* 6R-calcium disilicide, arsenic atom occupying a silicon lattice site (site 2 of 2), 1 out of 16: DFT-r2SCAN density of states within about 0.4 eV of the Fermi level 0.238 states/eV per atom